DFT results

single rhenium adatom on suspended monolayer MoS2 (1H polytype) without defects by r2SCAN+rVV10 (remark: this method missed its lab check; the top is a crossing of two electronic states) -> energy relative to bulk Re (at the transition state for passing through) 7.77 eV